| compound | symmetry | case | theory | electron effective mass [m₀] |
|---|---|---|---|---|
| As2 Ba2 Ca1 | Cmc21 | (001) plane strained biaxially by +1.2% | PBE+D3 | 0.36 |